DFT results

| crystal | space group | functional | result |
|---|---|---|---|
| orthorhombic Pt3GeBi2 | Cmcm, #63 | r²SCAN | nearest neighbours (Pt–Ge) 2.55 Å; nearest neighbours (Pt–Bi) 2.85 Å |
| CaAg6Zn6 | Immm | r²SCAN | nearest neighbours (Zn–Zn) 2.57 Å; nearest neighbours (Ag–Zn) 2.69 Å; nearest neighbours (Ag–Ag) 2.77 Å; nearest neighbours (Ca–Ag) 3.14 Å |
| cubic CuRhScY | F-43m, #216 | r²SCAN | nearest neighbours (Sc–Rh) 2.89 Å; nearest neighbours (Y–Cu) 2.89 Å; nearest neighbours (Y–Rh) 2.89 Å |
| monoclinic Ga2TeS2 | Cc, #9 | r2SCAN+rVV10 | nearest neighbours (Ga–S) 2.21 Å; nearest neighbours (Ga–Te) 2.60 Å |
| orthorhombic Rh3La4Si | Pmm2, #25 | r²SCAN | nearest neighbours (Rh–Si) 2.52 Å; nearest neighbours (La–Rh) 2.81 Å |
| tetragonal Ru2CrMg | P4/mmm, #123 | r²SCAN | nearest neighbours (Cr–Ru) 2.53 Å; nearest neighbours (Mg–Ru) 2.72 Å |
| tetragonal PuCe2O4Te | P4/mmm, #123 | r2SCAN+U | nearest neighbours (Ce–O) 2.31 Å; nearest neighbours (Pu–O) 2.40 Å; nearest neighbours (Ce–Te) 3.51 Å |
| Co2Ni3Pt | R-3m | r²SCAN | nearest neighbours (Co–Ni) 2.49 Å; nearest neighbours (Ni–Pt) 2.53 Å |
| monoclinic VOF2 | P21/c, #14 | r2SCAN+U | nearest neighbours (V–O) 1.61 Å; nearest neighbours (V–F) 1.93 Å |
| orthorhombic PtIrCa | Imma, #74 | r²SCAN | nearest neighbours (Ir–Ir) 2.63 Å; nearest neighbours (Ir–Pt) 2.69 Å; nearest neighbours (Ca–Pt) 3.10 Å |
| hexagonal AlCo4Y | P-6m2, #187 | r²SCAN | nearest neighbours (Co–Co) 2.41 Å; nearest neighbours (Co–Al) 2.44 Å; nearest neighbours (Y–Al) 2.91 Å |
| SrAu(SeO3)2 | C2/c | r²SCAN | nearest neighbours (Se–O) 1.67 Å; nearest neighbours (Au–O) 2.14 Å; nearest neighbours (Sr–O) 2.60 Å |